Calculated properties

Q: What does r2SCAN+rVV10 give for monoclinic CsAlP2S7 (C2)?
A: The average Bader charge of Cs is 0.85 e, the average Bader charge of Al is 2.37 e, the average Bader charge of P is 1.60 e and the average Bader charge of S is -0.92 e.

Task: estimate the r2SCAN+rVV10 result for triclinic K2SrAsS4 (P1).
Answer: E_f -1.3 eV atom⁻¹